Q: What does DFT-HSE06 give for BaRh2Ga5 in C2/m?
A: The atomic volume is 20 Å^3/atom.